When Br₂ORb₄ in No. 139 is calculated with vdW-DF-C09 (remark: doubtful: it includes the strain energy of another functional's geometry), the ΔE_f is -1.76 eV/atom.

When the bismuth indium selenide Bi₃InSe₆ in No. 36 is calculated with PET-OMat-S+D3(BJ) (machine-learned potential), the ΔE_f is -0.35 eV/atom.

We ran PET-OMAD-S (machine-learned potential) on ordered Cu₂Si₀.₂₅Ge₀.₇₅ in No. 107 and found that its ΔE_f is 0.00 eV/atom.

We ran PBEsol on ZrCoZn₄ intermetallic in No. 51 and found that its ΔE_f is -0.21 eV/atom.